InSbF6 (C2/m), [100] axis strained uniaxially by +1.5% / PBEsol / volume: 18 Å³/atom
K2LiAg3V2O8 (P-4), -1% (001) biaxial strain / evGW0@PBEsol / calculated smallest direct gap: 3.503 eV
SrMgZnF6 (P312) / AM05 / calculated band gap: 5.4 eV
InSc2Al4N7 (R3m) / PET-MAD-S 1.6 (machine-learned potential) / formation energy: -1.4 eV/atom